DFT results

crystal, case, method, remark, "ε_∞,aa", optical dielectric constant along the b axis, optical-frequency dielectric constant for E ∥ c
rutile TiO2 with 1 Ba_Ti and 1 V_O per 16-f.u. cell, "most stable of the configurations tested, unstressed P1 structure, axes as in ideal rutile with a ≤ b", LDA, the same calculation in PBEsol on the r2SCAN+rVV10 structure missed its lab check; the rutile cell is partly reconstructed; the rutile cell can't hold a distortion that may lower it, 6.40, 6.57, 7.35